Simulation summary

At the HSE level, MoCr4Pt (space group F-43m) shows a DOS near E_F (about ±0.4 eV) of 0.740 states/eV per atom.
At the GGA-PBEsol level, TlHF2 (space group I4/mcm) shows a bulk modulus B_0 of 32 GPa.
At the GGA-PBEsol level, neutral antisite Sc on the Ga sublattice in Sc3RhGa2 (space group P4/mmm) (24-atom supercell, referenced to the pure elements) shows a formation enthalpy of 1.89 eV.
According to HSE06+D3(BJ), a sheet of Hf4PtS10 (space group C2/m) (layer number N = 1) has a calculated E_gap of 2.06 eV.
According to HSE, the (10-10) surface of Hf3Au2CuAl3 (space group P-62m) (11.6 Å film) has a DOS near E_F (about ±0.2 eV) of 0.454 states/eV per atom.
According to AM05, NaLiZnSe2 (space group C2/m) (remark: doubtful) has a m_h* (harmonic average over directions) of 0.590 m0.
At the SCAN level, Ca2CuAu (space group Cmmm) shows a calculated E_gap of 0.00 eV.
According to HSE, Mg12S10TeSe (space group C2) has an E_form of -1.50 eV/atom.
At the r²SCAN level, a (001) slab of Ag4Cu (space group P4/nmm) (thickness t = 19.1 Å) shows an E_surf of 1.00 J/m².
According to HSE, a W-for-Ga substitution in Ga2S2Te (space group I41md) (sublattice concentration 1/16) (remark: doubtful: a missing or small moment may come from starting with too little spin, or none) has a total spin magnetic moment of the cell of 1 μ_B and a maximum atom-resolved spin moment of 0.646 μ_B.
According to r²SCAN, a (010) slab of Fe2PtNi4 (space group Cm) (thickness t = 5.1 Å) has a DOS near E_F (about ±0.2 eV) of 0.809 states/eV per atom, a degree of spin polarisation around E_F of -60.22 % and a maximum atom-resolved spin moment of 3.392 μ_B.
According to r²SCAN, Pd6S (space group P-31c) has a DOS near E_F (about ±0.4 eV) of 0.585 states/eV per atom.